Calculated properties

pair of neutral Si and Cl atoms in vacuum, lowest electronic state found, classical scattering, repulsive part of the potential, vs. center-of-mass energy by scalar-relativistic ωB97M-V (remark: not checked against measurements) -> momentum-transfer cross section (at 100 eV) 3.16 Å², momentum-transfer cross section (at 300 eV) 1.68 Å², momentum-transfer cross section (at 1000 eV) 0.745 Å², momentum-transfer cross section (at 3000 eV) 0.310 Å²
C₃≡Si• defect near the nitrided SiO2/4H-SiC interface on the (0001) and (000-1) faces, 0.7 Å into the 4H-SiC from interface 1, the Si face, (0001), of 4H-SiC against nitrided SiO2, total charge 0, reaction: Si• + H2O → Si-OH + H by DFT-HSE06 (remark: one path at one site in one model; the bonds that change differ from those named; not checked against measurements) -> energy of the initial state relative to the neutral dangling bond alone and H2O in the gas -0.02 eV, energy of the transition state relative to the neutral dangling bond alone and H2O in the gas 0.97 eV, energy of the final state relative to the neutral dangling bond alone and H2O in the gas 0.14 eV
cubic Al2Ca in #227, N at an interstitial site by DFT-r2SCAN -> relaxation volume (192-site supercell) 7.1 Å³, distance from the defect atom to the nearest Al atom 1.90 Å, Bader charge of the N defect atom -2.55 e
RuAl in Pm-3m, free-standing 1.12 nm thick (111) film, 13 atomic layers, both faces Al-terminated, with 6.5 N atoms/nm² adsorbed in an ordered layer on the top face, 300 K, current along [10-1] by DFT-r2SCAN (remark: not checked against measurements; the adsorbed layer is unstable against desorbing as molecules) -> ballistic conductance per width 9.13 G₀/nm, ballistic conductance per cross-sectional area 0.632 ×10¹⁵ S/m², ratio to the bulk's ballistic conductance per area 0.464, ratio to the bulk's conductivity (at the same constant relaxation time) 0.203, ratio to the clean film's ballistic conductance (along the same crystal direction) 0.848
underdense amorphous InGaZnO4 of density 4.75 g/cm³, O atom (bonded to 2 Ga and 1 Zn at 1.81 to 2.00 Å), defect-free, melt-quenched sample 8 by DFT-r2SCAN (remark: such values missed their lab check; a learned potential made the glass) -> quadrupole coupling C_Q of ¹⁷O 4.94 MHz, field-gradient asymmetry η 0.62
reaction of [Au(H2O)2]⁺ with NH2OH in water to give [Au(NH2OH)(H2O)]⁺ and H2O, ligand, in any protonation state: hydroxylamine by r2SCAN-D4/SMD//B3LYP-D4 with 12 explicit outer waters (remark: the same calculation in ωB97M-V/SMD missed its lab check; the method's mean absolute error on like measurements is 1.9 log units) -> log10 of the binding constant at 25 °C 9.6
reaction Ta(Cp)* + H* → Ta* + CpH* on Si-terminated TaSi2(10-12) by harmonic transition-state theory on rev-vdW-DF2 (remark: this method missed its lab check on barriers; the saddle is only one stage's, and another may be higher; DFT didn't follow the whole path) -> log10 of the forward rate constant in s⁻¹ (200 °C, per site at unit coverages) -29.9, log10 of the forward rate constant in s⁻¹ (300 °C, per site at unit coverages) -22.6, log10 of the forward rate constant in s⁻¹ (400 °C, per site at unit coverages) -17.4, log10 of the backward rate constant in s⁻¹ (300 °C, per site at unit coverages) 0.3
elementary step CH3NCH2* → CH3NCH* + H* on the Si-terminated (210) surface of HfSi (cell with b < c < a) by harmonic transition-state theory on rev-vdW-DF2 (remark: this method missed its lab check on barriers) -> log10 of the forward rate constant in s⁻¹ (200 °C) 8.5, log10 of the forward rate constant in s⁻¹ (300 °C) 9.3, log10 of the forward rate constant in s⁻¹ (400 °C) 9.9, log10 of the backward rate constant in s⁻¹ (300 °C, per site at unit coverages) 8.9, log10 of the reaction probability per collision from the gas (300 °C) 0.0
dimerized Si(100)-(2×1) surface saturated with one H atom per dimer atom, dicarbonyl(methylcyclopentadienyl)(nitrosyl)molybdenum adsorbed, supercell area 1.18 nm², p_gas = 10 Pa by transition-state theory on ωB97M-V//r2SCAN+rVV10 (remark: not checked against measurements) -> log10 of the equilibrium fractional coverage by the intact molecule, ignoring reactions (250 °C) -7.8
gaseous SiMe3(OPh), name: trimethyl(phenoxy)silane by ωB97M-V without VV10//ωB97X-D3(BJ) (remark: not checked against measurements) -> mean static electronic polarizability 20.0 Å³
Ru(0001) surface with a monolayer of hydrogen adsorbed at fcc hollow sites, O atom (in C4H10AlO; bonded to C and Al, and to Ru of the surface) of reacted AlMe2(OiPr) (split into C4H10AlO (on Ru) and CH4 (with H from the slab, with no bond to the surface)), surface coverage 0.99 nm⁻² by PBEsol ΔSCF on r2SCAN+rVV10 geometries (remark: its lab check passed, but had no case like this; other products may be lower) -> core-level O 1s binding energy (from the Fermi level, calibrated to one measured line) 530.89 eV
H2O on GaAs(110) where each outermost Ga holds one OH and each outermost As holds one H, not dissociated, surface concentration 0.74E14 cm-2 by HSE06-D3//r2SCAN+rVV10 (remark: not checked against measurements; the surface is metastable, as it has a lower form; at best metastable, as a reacted form is lower in r2SCAN+rVV10) -> adsorption energy (negative if bound) -0.68 eV